{"formula": "amorphous SiO2 with 4.1 OH per nm²", "case": "band of the Si-O stretch of OH bonded to Si (mixed with the motion of the slab's own bonds; the lower in wavenumber of 2 such; 2 modes per cell) at the reacting site before the step O-H* + O-HfCl3* → (O)2HfCl2* + HCl (earlier: HfCl4 binds at O-H and loses Cl as HCl), 1.5 nm² cell", "xc": "r²SCAN+rVV10", "remark": "not checked against measurements; one small patch, and a learned potential made the glass", "out-of-plane IR intensity per cell [km/mol]": 58}
{"formula": "(2×1) Si(001) with H termination everywhere else", "case": "band of the Ge-N stretch of NH2 bonded to Ge (mixed with the wag of NH2 bonded to Ge; the higher in wavenumber of 2 such; one mode per cell) at the reacting site after the step NH3(g) → NH2* + H* (at the two atoms of one dimer (bare Ge and bare Ge)), 2.4 nm² cell", "xc": "r²SCAN+rVV10", "remark": "not checked against measurements; this method's intensities are noisy on Si and Ge, and weak ones by twofold or more; the product may have lower forms", "out-of-plane IR intensity per cell [km/mol]": 0.2}